Density: calculated and measured

### BeCr2O4 (Pnma)
| source | value | notes |
|---|---|---|
| r²SCAN | 4.65 g/cm³ | calculated |
| HSE | 4.68 g/cm³ | calculated |
| r2SCAN+U | 4.63 g/cm³ | calculated |
| expt. | 4420 kg/m³, or 4.42 g/cm³ | - |

### MnBr2·2H2O (C2/m)
| source | value | notes |
|---|---|---|
| r2SCAN+U+rVV10 | 3.22 g/cm³ | calculated |
| GGA-PBE | 2.854 g/cm³ | calculated |
| r2SCAN+rVV10 | 3.25 g/cm³ | calculated |
| expt. | 3.102 g/cm³ | CoCl2·2H2O type, monoclinic, 298 K, X-ray density |

### NbP2 (C2/m)
| source | value | notes |
|---|---|---|
| GGA-PBEsol | 5.494 g/cm³ | calculated |
| r²SCAN | 5.33 g/cm³ | calculated |
| r2SCAN+rVV10 | 5.36 g/cm³ | calculated |
| expt. | 5.392 g/cm³ | X-ray |

### WOCl4 (I4)
| source | value | notes |
|---|---|---|
| r2SCAN+D4 | 3.97 g/cm³ | calculated |
| r2SCAN+U+rVV10 | 4.08 g/cm³ | calculated |
| r²SCAN | 3.75 g/cm³ | calculated |
| expt. | 3.971 g/cm³ | tetragonal, X-ray density |
| expt. | 3.95 g/cm³ | tetragonal |

### parapierrotite (TlSb5S8)
| source | value | notes |
|---|---|---|
| r2SCAN+rVV10 | 4.94 g/cm³ | calculated |
| expt. | 5.07 g/cm³ | directly measured density |

### NaSb3F10 (P63)
| source | value | notes |
|---|---|---|
| r²SCAN | 4.29 g/cm³ | calculated |
| rev-vdW-DF2 | 4.29 g/cm³ | calculated |
| expt. | 4.23 g/cm³ | measured density |

### hashemite (BaCrO4)
| source | value | notes |
|---|---|---|
| r2SCAN+U | 4.55 g/cm³ | calculated |
| r²SCAN | 4.55 g/cm³ | calculated |
| HSE | 4.492 g/cm³ | calculated |
| expt. | 4.5 g/cm³ | hashemite |
| expt. | 4.498 g/cm³ | orthorhombic, barite type |
| expt. | 4.49 g/cm³ | orthorhombic |

### CaMg2Sb2 (P-3m1)
| source | value | notes |
|---|---|---|
| r²SCAN | 3.87 g/cm³ | calculated |
| GGA-PBE | 3.821 g/cm³ | calculated |
| GGA-PBEsol | 3.96 g/cm³ | calculated |
| expt. | 3.95 g/cm³ | Al2CaSi2 type, direct density measurement |